| formula | symmetry | theory | result |
|---|---|---|---|
| Mg₂SnGeN₄ | Pmn2₁, orthorhombic | r2SCANh | total (electronic + ionic) dielectric constant 8.8 |
| Cu2GaBSe4 | I-4 | r2SCAN meta-GGA | max. principal κL (300 K, BTE, r2SCAN) 5.70 W/mK |